Calculated properties

Within rev-vdW-DF2, the saddle point for C migration into the Sc-terminated (010) surface of ScSi (axes c < a < b, 1.7 C atoms/nm², between its most stable site on the surface and that up to 2.15 Å deep) (remark: run without spin, though it may be magnetic) is found to have a height of the carbon atom over the uppermost atoms of the pristine surface of -0.68 Å, a nearest C–Si separation of 1.85 Å, a nearest C–Sc separation of 2.15 Å and an AIM atomic charge q_C of -2.29 e. Within r²SCAN with semicore states, an O atom (bonded to 4 In at 2.18 to 2.28 Å) (the higher in coupling of 2 such) in amorphous In-Zn-O with In:Zn = 5:1 (quenched sample no. 6, free of defects) (remark: such values missed their lab check; a learned potential made the glass) is found to have a ¹⁷O quadrupolar coupling constant C_Q of 1.86 MHz. An O atom (bonded to 4 In; 3.25 Å from the defect) at an O vacancy holding two H (charge +2; as one H on metal and a hydroxyl; the missing O was bonded to 3 In; nearest metals In at 2.2 Å, In at 2.3 Å, In at 2.4 Å, In at 3.2 Å and In at 3.2 Å) in In₂O₃ with an amorphous structure was studied in r2SCAN (remark: such values missed their lab check; a learned potential made the glass), where its ¹⁷O quadrupolar coupling constant C_Q equals -2.95 MHz and its asymmetry parameter of the nuclear quadrupole interaction equals 0.62. Within r2SCAN, an H atom (neighbours In at 1.75 Å (which has 4 O), In at 2.45 Å (5 O); nearest O at 2.69 and 2.72 Å) at an O vacancy holding two H (charge 0; as two H on metals; the missing O was bonded to 4 In; nearest metals In at 2.1 Å, In at 2.3 Å, In at 2.4 Å, In at 2.8 Å and Zn at 3.7 Å) in amorphous In-Zn-O with In:Zn = 2:1 (remark: such values missed their lab check, which had only other elements; a learned potential made the glass) is found to have a ²H quadrupole coupling constant C_Q of 0.059 MHz and an asymmetry parameter of the nuclear quadrupole interaction of 0.11. Within BEEF-vdW on rev-vdW-DF2 geometries, an ordered monolayer of the amine C18H39N (R-NH2 → RNH2*, R = octadecyl) on bare (110)-oriented copper surface (coverage 4.46 molecules nm⁻², 2 per surface cell) (remark: not checked against measurements) is found to have a bare-substrate work function of 4.65 eV. the reaction Ru(cymene)(chd)* → Ru(cyclo[CH2CHCHCHCHCH])(cymene)* + H* on Ru(10-15) precovered with 5.9 CO per nm² (1.69 nm² cell, chd: 1,3-cyclohexadiene, cymene: p-cymene) was studied in harmonic transition-state theory on RPBE//rev-vdW-DF2 (remark: an adsorbate's ring lies on the surface, and has nearly left its metal; the barrier may be too high, as the path starts above the reactants' lowest state; may be too fast, as any rise to the separated fragments isn't counted; the reactant is unbound in this method, so this means little), where its log10 k_fwd (s⁻¹) at 200 °C equals 8.0, its log10 k_fwd (s⁻¹) at 300 °C equals 8.9 and its log10 k_fwd (s⁻¹) at 400 °C equals 9.6. Within transition-state theory with Eckart tunneling on r²SCAN-D4//ωB97X-D3(BJ), the gas-phase protolysis AlF3 + PH3 → Al(PH2)F2 + HF (remark: the same calculation in ωB97M-V missed its lab check on rates) is found to have a log10 of the bimolecular rate constant in cm³/(molecule·s) at 100 °C (high-pressure limit) of -25.9, a log10 of the bimolecular rate constant in cm³/(molecule·s) at 200 °C (high-pressure limit) of -22.3, a log10 of the bimolecular rate constant in cm³/(molecule·s) at 300 °C (high-pressure limit) of -20.1 and a log10 of the bimolecular rate constant in cm³/(molecule·s) at 400 °C (high-pressure limit) of -18.8. A W atom (in F5W; bonded to 5 F, and to O of the surface) of the adsorbed product of the step O-H* + WF6 → O-WF5* + HF on AlN(101̄0) with one OH adsorbed at each top-layer Al site and one H at each top-layer N site (at a coverage of 1.08/nm²) was studied in HSE06 ΔSCF on r²SCAN+rVV10 geometries (remark: its lab check passed, but had no case like this; the surface is metastable, as it has a lower form; its calibration, in a metal, may not carry over; the product may have lower forms; less sure, as electrons probably drifted into a level that the hole pulls down; functionals disagree widely; less sure for a transition metal in a compound), where its W 4f7/2 BE (vs. E_vac of the adsorbate-free surface, one-point calibration to experiment) equals 43.22 eV.